First-principles data

At the HSE level, a vacant Al site in θ-Al2O3 [C2/m, monoclinic] (charge -1, spin 1, on the Al site with 4 O at a mean 1.77 Å, about C2h symmetry, nucleus: Al with 6 O at 1.85 to 2.02 Å, 1.89 Å from the atom with the most spin, mean of 4 alike) (remark: the isotropic part lacks core polarization) shows a ²⁷Al principal hyperfine constant Aii (smallest in magnitude) of -11.0 MHz, a principal ²⁷Al hyperfine coupling of second-largest magnitude of -12.9 MHz and an aluminum-27 A-tensor principal value with the largest magnitude of -13.0 MHz.